Calculated properties

Within DD-PBE0 on HSE06 geometries, Li on Ga's site next to Sn on Ga's site in β-Ga2O3 (space group C2/m) (charge 0, spin 1/2, on the Ga site with 6 O at a mean 2.00 Å and the Ga site with 6 O at a mean 2.00 Å, about C1 symmetry, nucleus: Ga with 6 O at 1.93 to 2.05 Å, 2.05 Å from the atom with the most spin) (remark: the isotropic part lacks core polarization) is found to have an isotropic hyperfine parameter a(⁶⁹Ga) of -44.1 MHz and a ⁶⁹Ga anisotropic hyperfine parameter b (A∥ = a + 2b) of -0.47 MHz.
Within DD-PBE0 on HSE06 geometries, the germanium–nitrogen complex (Ge_{Ga}–N_{i}) in hexagonal GaN (charge +1, spin 1/2, about C1 symmetry, nucleus: Ga with 4 N at 1.90 to 1.93 Å, 1.9 Å from the atom with the most spin) (remark: the isotropic part lacks core polarization) is found to have an isotropic hyperfine parameter a(⁶⁹Ga) of 13.4 MHz and a ⁶⁹Ga anisotropic hyperfine parameter b (A∥ = a + 2b) of 9.59 MHz.
Within r²SCAN on HSE06 geometries, the gallium–vacancy complex (Ga_{As}–V_{As}) in zincblende GaAs (space group F-43m, no. 216) (charge +2, spin 1/2, about Cs symmetry, nucleus: Ga with 4 As at 2.45 to 2.47 Å, 6.15 Å from the atom with the most spin, mean of 2 alike) (remark: probably depends on the cell's size; the isotropic part lacks core polarization; in a test radical the isotropic part was over 25% off the all-electron value) is found to have an isotropic hyperfine parameter a(⁶⁹Ga) of 20.4 MHz and a ⁶⁹Ga anisotropic hyperfine parameter b (A∥ = a + 2b) of 6.58 MHz.